First-principles data

We ran r2SCAN+rVV10 on the reaction Ta-O + CH3OH → Ta-OCH3 + H-O of one molecule with one Ta-O bond in amorphous phase of Ta₂O₅ (at one 1.84 Å bond picked as typical, with the attacked Ta bonded to 6 O, and the leaving O to 2 Ta at an angle of 145° to the bond, before the molecule comes) (remark: a learned potential made the glass) and found that its Bader charge of the attacked Ta is 2.94 e and its Bader charge of the leaving O is -1.14 e.